Simulation summary

| Compound | System | Functional | Remark | Bond distance R(S–Ge) [Å] | Length of the S-Hf bond to the adsorbed species [Å] | H···A contact length of the accepted hydrogen bond (D = S) [Å] |
|---|---|---|---|---|---|---|
| Ge(100)-(2×1):H,SH with one of each on every dimer and all SH along the same edge of the row | surface S atom (bonded to Ge, and to Hf of the adsorbate; accepting an H bond from S; 0.1 Å below the adsorbate-free surface's top heavy atom) beside the adsorbed product of the step S-H* + HfCl4 → S-HfCl3* + HCl, θ = 0.78 nm⁻² | r2SCAN+rVV10 | the product may have lower forms | 2.24 | 2.42 | 2.60 |